Simulation summary

BaGa2Se4 in Cccm, biaxial ε_∥ = +1.5%, (010) plane
functional: PBEsol
effective mass of electrons: 0.37 mₑ

V4O9 in Pnma, uniaxial strain ε = +1.5% along [010]
functional: r2SCAN
net magnetization: 0.15 μB per atom